First-principles data

Compound & Symmetry & Case & Functional & Remark & Ionisation energy [eV] \\
\hline
orthorhombic FrCuO & Cmcm, No. 63 & (100) slab, 15.2 Å thick film & r²SCAN & - & 2.2 \\
plumboselite (Pb$_3$SeO$_5$) & - & atomically thin sheet, 2 ML & HSE06 & - & 5.9 \\
BaZnO2 & Pna21 & (010) surface, 7.3 Å film & HSE12 & - & 5.1 \\
orthorhombic SnGe$_3$ & Imm2, No. 44 & (110) slab, H-terminated 11.9 Å slab & HSE03+SOC & doubtful: this k-mesh is coarse for a metal & 4.5 \\
tetragonal EuHBr & P4/nmm, No. 129 & (100) slab, 6.1 Å thick film & PBEsol & - & 2.3 \\
ZrSn2S6 & P-31m & sheet, 2 layers & LDA & - & 7.0 \\
rubidium potassium phosphide RbK₂P & Fm3̄m & (110) face, 11.2 Å thick & HSE06 & - & 2.5 \\
trigonal SrCa$_2$O$_3$ & P-3m1, No. 164 & (10-10) slab, 12.0 Å thick film & HSE06 & - & 3.5 \\
tetragonal MgZrN$_2$ & I4$_1$/amd, No. 141 & (110) slab, 7.9 Å thick film & r²SCAN+rVV10 & - & 3.8 \\
orthorhombic Sc$_2$S$_3$ & Fddd, No. 70 & (001) slab, 5.5 Å thick film & r²SCAN & - & 5.6 \\
monoclinic Na$_2$CN$_2$ & C2/m, No. 12 & (100) slab, 9.5 Å thick film & LDA & - & 4.4 \\
monoclinic K$_2$PdF$_4$ & C2/m, No. 12 & (110) slab, 5.0 Å thick film & LDA & - & 4.5 \\
orthorhombic Cd$_3$Zn$_2$SeTe$_4$ & Imm2, No. 44 & (100) slab, 8.8 Å thick film & HISS & - & 6.0 \\
perovskite GdMnO$_3$ & - & (100) slab, 11.1 Å thick film & r²SCAN & not the ground state & 4.3 \\
InGa2AlO6 & R-3 & (11-20) surface, 10.3 Å film & r²SCAN & - & 7.6 \\
monoclinic MnPtSe$_4$ & C2/m, No. 12 & atomically thin sheet, 1 ML & r²SCAN+rVV10 & not the ground state & 5.6 \\
lead cadmium iodide PbCdI₄ & C2/m & freestanding sheet, 1 ML & LDA & - & 6.4 \\
Ca2ZrO4 & Pbam & (010) surface, 9.8 Å film & HSEsol & - & 6.0 \\
Sn2TeSe6 & - & neutral Sn-on-Se antisite (next to 1 Sn and 2 Te) in a sheet, 27-atom cell & PBEsol & doubtful & 5.5 \\
MgBiO3 & R-3 & (11-20) surface, 11.1 Å film & MS0 & - & 6.0 \\
monoclinic Hf$_2$Sn$_3$Se$_{10}$ & C2/m, No. 12 & atomically thin sheet, 1 ML & HSE06+D3(BJ) & - & 6.4 \\
α-Mg$_2$C$_3$ & - & (001) slab, 7.4 Å thick film & MS-PBEl & - & 3.6 \\
tetragonal RbNaS & P4/nmm, No. 129 & (100) slab, 11.6 Å thick film & WC & - & 3.7 \\
rhombohedral Ga$_4$BAs$_3$Sb$_2$ & R3m, No. 160 & (11-20) slab, 6.0 Å thick film & PBEsol & - & 4.9 \\
monoclinic Pb$_2$HgO$_2$Cl$_2$ & C2/m, No. 12 & atomically thin sheet, 1 ML & HSE03 & - & 6.6 \\
rhombohedral GeP & R3m, No. 160 & atomically thin sheet, 4 ML & r²SCAN+D3(BJ) & doubtful & 4.9 \\
InRhF6 & C2/m & sheet, 1 layer & SCAN & - & 7.7 \\
monoclinic HfS$_2$Cl$_2$ & C2/m, No. 12 & atomically thin sheet, 1 ML & rev-vdW-DF2 & - & 6.3 \\
AlSiO3 & P-31m & (10-10) surface, 16.4 Å film & HSE06 & - & 6.7 \\
orthorhombic BeZn$_2$Te$_3$ & Imm2, No. 44 & (100) slab, 10.4 Å thick film & LDA & - & 5.4 \\
rhombohedral CdHg$_3$ZnTe$_5$ & R3m, No. 160 & (11-20) slab, 9.1 Å thick film & r²SCAN+D3(BJ) & - & 5.3 \\
orthorhombic Cs$_2$CaClI$_3$ & Immm, No. 71 & (010) slab, 9.1 Å thick film & HSEsol & - & 6.0 \\